According to r²SCAN+rVV10, C₅H₃N₂S₂ (P2₁) has an electrons per atom (filled shells, S 3p) of 3.4 and a band centre from the valence band top (filled shells, S 3p) of -5.27 eV.